Simulation summary

BPSG with an atomic ratio B:P:Si = 3:2:14 (modeled as Si28B6P4O75), reaction P-O + HCl → P-Cl + H-O of one molecule with one P-O bond, at the TS of one bond taken as typical, 1.56 Å long, attacked P 4-fold coordinated by O, leaving O attached to 1 P and 1 Si at 138° from the bond | r2SCAN+rVV10 (remark: the glass is a bond-switching model) | Bader charge of the attacked P: 3.42 e | Bader charge of the leaving O: -1.45 e | Bader charge of the molecule's Cl: -0.54 e | Bader charge of the transferred H: 0.65 e